Computed values

clean monoclinic HfO2(-111) surface, one impact of a neutral 25 eV H atom, incident along the normal, aimed at a point 0.1 Å from the highest Hf atom, on a line that passes 1.69 Å from O at the top and 0.10 Å from Hf 0.9 Å below the top, slab at 0 K, depths below the host's highest atom, negative above it; r2SCAN molecular dynamics (remark: one trajectory, not a mean); potential energy change ΔV at 5.7 fs along the trajectory 7.56 eV; potential energy change ΔV at 6.6 fs along the trajectory 0.15 eV; potential energy change ΔV at 7.6 fs along the trajectory -0.15 eV; potential energy change ΔV at 8.5 fs along the trajectory -0.06 eV; potential energy change ΔV at 9.4 fs along the trajectory -0.02 eV; potential energy change ΔV at 49.6 fs along the trajectory 0.36 eV
D022 Al3V in I4/mmm, D022 structure; LAK (remark: not checked against measurements); total Fermi surface area, summed over both spins 3.25 Å⁻²; Fermi velocity averaged over the Fermi surface 2.69 ×10⁵ m/s; g(EF), electronic density of states per atom at the Fermi level 0.189 states/(eV atom)